Crystal  Symmetry  Theory  Result
HNPa2Se2  #72  DFT (r2SCAN)  cell volume per atom 18.0 A^3/atom
BLa3O9Tc  #173  DFT (r2SCAN)  CBM effective mass 15.00 m₀
AuMgSc  #194  DFT (r2SCAN)  cell volume per atom 19.6 A^3/atom
CaCoN  #131  hybrid DFT (HSE06)  computed Eg (direct) 0.74 eV
Ac3Cl6N  #2  r²SCAN+rVV10  energy above hull (E_hull) 33 meV per atom; energy of cohesion 5.13 eV/atom; mass density 5.28 g/cm3; SOC-corrected formation energy -2.702 eV/atom
Ag2F4O2W  #60  DFT (r2SCAN)  number of electrons in occupied 4d states per Ag atom 9.9; occupied Ag 4d band center relative to the valence band maximum -0.95 eV; number of electrons in occupied 5d states per W atom 3.0; occupied W 5d band center relative to the valence band maximum -5.37 eV; number of electrons in occupied 2p states per O atom 4.7; occupied O 2p band center relative to the valence band maximum -3.38 eV
MgRhGa  P-62m  DFT (r2SCAN)  interband contribution to ε2 at 3 eV 9.6; interband contribution to ε2 at 5 eV 6.5
Au3Ca2Zn  #25  DFT (r2SCAN)  interband contribution to ε2 at 3 eV 6.9; interband contribution to ε2 at 5 eV 4.8
Rb3Hg2NiF9  P-3m1  r²SCAN+U shifted to the HSE06 gap  direct optical absorption onset E_onset at 1 μm⁻¹ 4.28 eV; computed optical absorption onset relative to Eg 1.30 eV; direct optical absorption onset E_onset at 10 μm⁻¹ 5.32 eV; direct contribution to the absorption coefficient at 589 nm 0.00 per μm; limiting efficiency of a 0.5-micrometre-thick solar cell based on the direct absorption spectrum 0.2 %
Ga2O(PO4)  P-1  DFT (r2SCAN)  electric field gradient (EFG) Vzz at phosphorus nuclei 1.85 ×10²¹ V/m²; EFG asymmetry (P) 0.90
BaMg5  F-43m  DFT (r2SCAN)  number of electrons in occupied 5p states per Ba atom 6.0; occupied Ba 5p band centre relative to EF -14.03 eV
Mg3AgGa12  P4/mmm  DFT (r2SCAN)  minimum Ag–Ga interatomic distance 2.90 Å; closest Ga–Ga contact distance 2.90 Å; minimum Mg–Ga interatomic distance 2.93 Å
C22H28I4N4O2PtS2  #2  r²SCAN+rVV10 shifted to the HSE06 gap  computed optical absorption onset relative to Eg 0.20 eV; direct optical absorption onset E_onset at 10 μm⁻¹ 2.61 eV; direct contribution to the absorption coefficient at 589 nm 0.00 per μm; limiting efficiency of a 0.5-micrometre-thick solar cell based on the direct absorption spectrum 10.5 %
C3Sb4Sc10  #139  DFT (r2SCAN)  Fermi-level DOS projected onto Sc 3d orbitals (per eV per Sc atom) 1.06; Fermi-level DOS projected onto C 2p orbitals (per eV per C atom) 0.087; Fermi-level DOS projected onto Sb 5s orbitals (per eV per Sb atom) 0.010; Fermi-level DOS projected onto Sb 5p orbitals (per eV per Sb atom) 0.089
C13H10O4S2  #11  r²SCAN+rVV10  c-axis hole effective mass 0.81 m₀; hole eff. mass (b direction) 2.0 m₀; effective mass of holes in the a direction 47 m₀
Ta2Nb5Mo4  C2/m  DFT (r2SCAN)  volume-normalized absorption cross section of a small nanosphere in water (400–700 nm) 11 μm²/μm³; volume-normalized absorption cross section of a small nanosphere in water (700–1350 nm) 4.2 μm²/μm³